{"formula": "α-cristobalite SiO₂(101) slab bearing 4.9 single silanols (≡Si-OH) per square nanometer of surface", "case": "band of the rock of CH3 bonded to C (mixed with the antisymmetric Hf-O stretch of O bonded to C and Hf; the 4th highest in wavenumber of 5 such; one mode per cell) at the reacting site after the step O-H* + Hf(OiPr)4 → O-Hf(OiPr)3* + iPrOH, 1.6 nm² per periodic cell", "xc": "DFT (PBEsol)", "remark": "not checked against measurements; another conformer than in r2SCAN+rVV10; the product may have lower forms; rough, from few k-points", "infrared intensity per cell, sum of the two in-plane polarizations [km/mol]": 19}